Task: estimate the r2SCAN result for B4 Sn1 Zn1 (Pmmm) (at 8 GPa).
Answer: electronic DOS in a window of about ±0.2 eV centered on the Fermi energy 0.166 states/eV per atom